DFT-r2SCAN gives CsRb2GaO3 (C2/m) a distance between the nearest gallium and oxygen atoms of 1.84 Å, a distance between the nearest rubidium and oxygen atoms of 2.76 Å and a distance between the nearest cesium and oxygen atoms of 2.94 Å.

r2SCAN+rVV10 gives C10H12N2 (P21/c) a distance between the nearest hydrogen and nitrogen atoms of 1.01 Å, a distance between the nearest carbon and hydrogen atoms of 1.08 Å and a distance between the nearest carbon and nitrogen atoms of 1.36 Å.

r2SCAN+rVV10 predicts that LaMnInTe3 (No. 62) has a distance between the nearest manganese and tellurium atoms of 2.67 Å, a distance between the nearest lanthanum and tellurium atoms of 3.23 Å and a distance between the nearest indium and tellurium atoms of 3.28 Å.

DFT-r2SCAN gives Sc2MgIr4In (No. 123) a distance between the nearest magnesium and iridium atoms of 2.74 Å, a distance between the nearest scandium and iridium atoms of 2.74 Å and a distance between the nearest iridium and indium atoms of 2.77 Å.

DFT-r2SCAN gives Li4UTi3S8 (R-3m) a distance between the nearest titanium and sulfur atoms of 2.52 Å, a distance between the nearest lithium and sulfur atoms of 2.54 Å and a distance between the nearest uranium and sulfur atoms of 2.65 Å.

r2SCAN+rVV10 predicts that Li2YCl5 (No. 63) has a distance between the nearest lithium and chlorine atoms of 2.39 Å and a distance between the nearest yttrium and chlorine atoms of 2.57 Å.

DFT-r2SCAN predicts that RhIrZn2 (No. 8) has a distance between the nearest rhodium and zinc atoms of 2.58 Å and a distance between the nearest iridium and zinc atoms of 2.59 Å.

DFT-r2SCAN predicts that ScNi3Ge2 (No. 191) has a distance between the nearest nickel and germanium atoms of 2.37 Å and a distance between the nearest scandium and germanium atoms of 2.93 Å.

DFT-r2SCAN gives PdAu5In2 (No. 55) a distance between the nearest palladium and indium atoms of 2.86 Å, a distance between the nearest gold and indium atoms of 2.88 Å and a closest Au–Au contact distance of 2.91 Å.

DFT-r2SCAN gives KCdBe2F8 (No. 12) a distance between the nearest beryllium and fluorine atoms of 1.52 Å, a distance between the nearest cadmium and fluorine atoms of 2.24 Å and a distance between the nearest potassium and fluorine atoms of 2.85 Å.

DFT-r2SCAN gives YScIn (No. 194) a distance between the nearest scandium and indium atoms of 2.98 Å and a closest Y–Y contact distance of 3.35 Å.

r2SCAN+rVV10 gives RbLiPaSe3 (No. 63) a distance between the nearest lithium and selenium atoms of 2.52 Å, a distance between the nearest protactinium and selenium atoms of 2.87 Å and a distance between the nearest rubidium and selenium atoms of 3.45 Å.

r2SCAN+U+rVV10 predicts that Rb2TlVI6 (No. 148) has a distance between the nearest vanadium and iodine atoms of 2.79 Å, a distance between the nearest thallium and iodine atoms of 3.36 Å and a distance between the nearest rubidium and iodine atoms of 3.65 Å.

DFT-r2SCAN predicts that TiNbAl6 (No. 123) has a closest Al–Al contact distance of 2.70 Å, a distance between the nearest niobium and aluminum atoms of 2.70 Å and a distance between the nearest titanium and aluminum atoms of 2.70 Å.

DFT-r2SCAN predicts that La2Ni4RhSb3 (No. 115) has a distance between the nearest nickel and antimony atoms of 2.51 Å, a distance between the nearest nickel and rhodium atoms of 2.53 Å and a distance between the nearest lanthanum and nickel atoms of 3.28 Å.

DFT-r2SCAN gives CeRhIn (No. 189) a distance between the nearest rhodium and indium atoms of 2.75 Å and a distance between the nearest cerium and rhodium atoms of 3.05 Å.

DFT-r2SCAN predicts that WRh2Pt (No. 40) has a distance between the nearest rhodium and platinum atoms of 2.70 Å, a closest Rh–Rh contact distance of 2.70 Å and a distance between the nearest tungsten and rhodium atoms of 2.70 Å.

DFT-r2SCAN gives Sr3CdRhO6 (No. 167) a distance between the nearest rhodium and oxygen atoms of 2.02 Å, a distance between the nearest cadmium and oxygen atoms of 2.33 Å and a distance between the nearest strontium and oxygen atoms of 2.54 Å.

DFT-r2SCAN gives La3Cu4Ga4 (Immm) a distance between the nearest copper and gallium atoms of 2.49 Å and a distance between the nearest lanthanum and copper atoms of 3.20 Å.

DFT-r2SCAN gives Ag6InSb (No. 25) a closest Ag–Ag contact distance of 2.93 Å, a distance between the nearest silver and indium atoms of 2.94 Å and a distance between the nearest silver and antimony atoms of 2.98 Å.

DFT-r2SCAN gives Mg6Rh5 (No. 71) a distance between the nearest magnesium and rhodium atoms of 2.65 Å.

DFT-r2SCAN gives FePd9Sn2 (No. 123) a distance between the nearest iron and palladium atoms of 2.72 Å, a closest Pd–Pd contact distance of 2.72 Å and a distance between the nearest palladium and tin atoms of 2.81 Å.

DFT-r2SCAN predicts that RhPt5 (No. 65) has a closest Pt–Pt contact distance of 2.75 Å and a distance between the nearest rhodium and platinum atoms of 2.76 Å.

DFT-r2SCAN predicts that Ra3Al2Ge2 (Immm) has a closest Al–Al contact distance of 2.61 Å, a distance between the nearest aluminum and germanium atoms of 2.61 Å, a distance between the nearest radium and germanium atoms of 3.62 Å and a distance between the nearest radium and aluminum atoms of 3.63 Å.